DFT results

compound & space group & case & theory & remark & formation energy (EF = Eg/2) [eV] \\
\hline
trigonal CaIr2P2 & P3221, no. 154 & Ca vacancy, in the growth that favours it most & r2SCAN with HSE06 band edges & further charges may be stable & 1.00 \\